DFT results

Crystal; Space group; System; Method; Remark; Result
Sc5GeTe5; C2/m; (100) surface, 6.0 Å film; HISS; doubtful: it includes the strain energy of another functional's geometry; surface energy per unit area 1.1 J/m²
AlNi₂Nd₂; #71; -; r2SCAN meta-GGA; -; "near-Fermi-level density of states (DOS, window half-width ≈ 0.2 eV) 1.026 states/eV per atom; spin polarisation near the Fermi level 32.27 %; maximum site-projected spin moment 2.871 μB"